Simulation summary

Calculations on ScTiSbO6 in P42nm with r2SCAN+rVV10 yield a formation energy of -2.9 eV/atom. Calculations on Cr2OsC in R-3m with r²SCAN yield a formation energy of 0.1 eV/atom. Calculations on beta″ phase (Mg5Si6) (without spin polarization) with r²SCAN yield a formation energy of 0.1 eV/atom. When PdTe (P63/mmc) is measured, the cohesive energy is 626 kJ/mol (heats of formation). When PdTe (kotulskite, nickeline type, P63/mmc) is measured, the density is 9.18 g/cm³. With r2SCAN+rVV10, we obtain for palladium monotelluride (PdTe) in P2_1/c a density of 8.92 g/cm³, a cohesive energy of 3.84 eV/atom and a states at Fermi level of 0.428 per eV per atom. With r²SCAN, we obtain for ScZrTa3C5 in I4mm a bulk modulus of 272 GPa. With the RPA on the bulk modulus (on r2SCAN's orbitals), we obtain for Nb4BeSi in P4/mcc a bulk modulus by the RPA of 187 GPa. Calculations on CoVMoN4 in P4_122 with r²SCAN yield a net magnetic moment of 0.0 μB/atom. Calculations on CsCuFe2Se4 in Ccc2 with r²SCAN yield a shear modulus of 11 GPa and a Young's modulus of 27 GPa. Calculations on Ga2Ge in Pmna (no spin) with r²SCAN yield a volume of 21 Å³/atom. Calculations on Cd2Sn7 in P-43m with r2SCAN+rVV10 yield a bulk modulus of 43 GPa. Calculations on CaRuO4 in I4_1/amd with HSE yield a computed least direct gap of 2.52 eV. Calculations on Li2B3ON3 in Pm with r²SCAN yield a net magnetic moment of 0.0 μB/atom. With r²SCAN, we obtain for Na2HgSn in Cmcm a density of 5.34 g/cm³, an energy above competing phases of 33 meV/atom, a cohesive energy of 1.73 eV/atom and a states at Fermi level of 0.13 per eV per atom. Calculations on InMoO6 in P2 with r2SCAN+rVV10 yield a net magnetic moment of 0.0 μB/atom. With r²SCAN, we obtain for Ti4IrN3 in P6_3/mmc a bulk modulus of 268 GPa. With r2SCAN+rVV10, we obtain for NiCo3S4 in R-3m a largest atomic moment of 0.97 μB, a magnetisation of 0.00 T, a size of the spin polarisation at Fermi level of 0.00 % and a lead of parallel spins over the best other order of -17.2 meV per magnetic atom. With r²SCAN, we obtain for FeIn2Si in P4/nmm a largest atomic moment of 1.88 μB, a magnetisation of 0.00 T, a size of the spin polarisation at Fermi level of 0.00 % and a lead of parallel spins over the best other order of -128 meV per magnetic atom. Calculations on MgSO4·4H2O in P1 with r2SCAN+rVV10 yield a net magnetic moment of 0.0 μB/atom. Calculations on Co13Pt3 in Pmm2 with r²SCAN yield a formation energy of -0.1 eV/atom. Calculations on Sr3ZrO5 in C2 with r²SCAN yield a density of 4.97 g/cm³, an energy above competing phases of 46 meV/atom and a cohesive energy of 6.08 eV/atom. Calculations on β-silylpotassium(210) surface with r²SCAN yield an ionization energy of 4.3 eV. Calculations on MgVO2 in P21/c with r²SCAN yield a net magnetic moment of 0.0 μB/atom. With HSE, we obtain for Sr3RuO5 in P4/mbm (remark: the magnetic order is undecided) a net magnetic moment of 0.0 μB/atom. Calculations on ordered Ga0.5Al1.5Te3 in Pnma (without spin polarization) with r2SCAN+rVV10 yield a formation energy of -0.5 eV/atom. Calculations on AlB in P-6m2 with r²SCAN yield a net magnetic moment of 0.0 μB/atom. With r2SCAN+rVV10, we obtain for Cu2Fe2WS5 in P1 a formation energy of -0.5 eV/atom. Calculations on Co2GaTaS6 in R3m with r2SCAN+rVV10 yield a density of 5.56 g/cm³, an energy above competing phases of 45 meV/atom, a cohesive energy of 4.76 eV/atom and a states at Fermi level of 0.17 per eV per atom. With r2SCAN+U+rVV10, we obtain for InCrBr7 in P-1 a computed least direct gap of 1.85 eV. Calculations on Bi2SiS5 in P-1 with r2SCAN+rVV10 yield a net magnetic moment of 0.0 μB/atom. With r²SCAN, we obtain for YCr in Pbcm a volume of 24 Å³/atom. With r2SCAN with spin-orbit coupling in second variation, we obtain for FePdPt in P4mm an orbital moment of the most magnetic atom in r2SCAN of 0.057 μB. Calculations on InMo3N5 in P3m1 with r²SCAN yield a formation energy of -0.4 eV/atom.